As1 P1 Pd1 [Pbcn] by DFT-r2SCAN -> elastic shear modulus 52 GPa, modulus of elasticity 135 GPa
Cu5Re2O10 [P-1] by DFT-r2SCAN -> elastic shear modulus 11 GPa, modulus of elasticity 29 GPa
Rh5Cu3Be8 [Pm-3m] by DFT-r2SCAN -> elastic shear modulus 107 GPa, modulus of elasticity 271 GPa
O48 Pb15 Te1 Zr16 [P1] by DFT-r2SCAN -> elastic shear modulus 53 GPa, modulus of elasticity 133 GPa
Bi7 Ca1 La7 O32 Te1 [P1] by DFT-r2SCAN -> elastic shear modulus 49 GPa, modulus of elasticity 129 GPa
Sr-Cu-Al compound SrCu₂Al₂ [I4/mmm] by DFT-r2SCAN -> elastic shear modulus 36 GPa, modulus of elasticity 92 GPa
H13 Mn3 O17 P7 [P1] by r2SCAN+U+rVV10 -> elastic shear modulus 7 GPa, modulus of elasticity 16 GPa
LuScC [R3] by DFT-r2SCAN -> elastic shear modulus 59 GPa, modulus of elasticity 144 GPa